With r2SCAN+rVV10, we obtain for NbSiB in Cmcm a net magnetization of 0.00 μB/atom.
With DFT (PBE), we obtain for MoAlNaO5 in C2/c a net magnetization of 0.00 μB/atom.
With r2SCAN+rVV10, we obtain for MnGaGe in P4/nmm a net magnetization of 0.00 μB/atom. Experimentally, MnGaGe (P4/nmm) has a saturation moment per atom of 0.553 μB (Cu2Sb type).
With DFT (PBE), we obtain for OsMn3 in I4/mmm a net magnetization of 0.00 μB/atom.
Calculations on Co3Mn3As2S in P-62m with DFT (PBE) yield a net magnetization of 0.95 μB/atom.
With r2SCAN+D4, we obtain for NSOF5 in Pm a net magnetization of 0.00 μB/atom.
Calculations on HfTaRh4B4 in P1 with r2SCAN meta-GGA yield a net magnetization of 0.00 μB/atom.
With r2SCAN meta-GGA, we obtain for Cs2LiFeO4 in I-4m2 a net magnetization of 0.00 μB/atom.
Calculations on Tl8GdGe in Cmcm with r2SCAN meta-GGA (remark: the magnetic order is undecided) yield a net magnetization of 0.73 μB/atom.
Calculations on CuCs3Se2 in R-3c with DFT (PBE) yield a net magnetization of 0.00 μB/atom.
With r2SCAN meta-GGA, we obtain for KBC7 in R-3m a net magnetization of 0.00 μB/atom.
Calculations on Sn2Al2Ba3 in Immm with r2SCAN meta-GGA yield a net magnetization of 0.00 μB/atom.
With r2SCAN meta-GGA, we obtain for Cr3OsO8H2 in C2/m a net magnetization of 0.86 μB/atom.
With DFT (PBE), we obtain for PtMoSi in P-62m a net magnetization of 0.00 μB/atom.
Calculations on V2Ni5O10F2 in P1 with r2SCAN+rVV10 yield a net magnetization of 0.00 μB/atom.
With r2SCAN meta-GGA, we obtain for HfZnF6 in R-3 a net magnetization of 0.00 μB/atom.